Calculated properties

compound, symmetry, theory, density of states within about 0.2 eV of the Fermi level [states/eV per atom], mean Fermi velocity [10⁵ m/s]
ZnAu, "R3̄m, No. 166", DFT-LDA, 0.304, 10.72